First-principles data

crystal & space group & lab value & functional & result \\
\hline
ZnS & P3m1 & ZnS (phase not stated): electronic permittivity = 5.13; ZnS (wurtzite, P63mc): size of the birefringence = 0.004 (single crystal, at 1400 nm); ZnS (β, cubic, F-43m): refractive index = 2.368 (single crystal, at 589 nm) & r²SCAN & electronic contribution to the dielectric constant 5.41; ionic dielectric constant ε$_{ion}$ 3.06; refractive index n 2.33; birefringence δ 0.009; R (below E$_{g}$) 0.159; electronic polarizability 5.56 Å³ per formula unit \\
6R-tantalum diselenide & - & TaSe2 (phase not stated): bulk modulus = 44 GPa & r2SCAN+rVV10 & frequency-pressure slope of the highest phonon mode 3.1 cm-1/GPa; −d ln ω$_{max}$/d ln V 0.42; minimum mode Grüneisen parameter for frequencies at or above 50 cm-1 0.19; bulk modulus B 37 GPa \\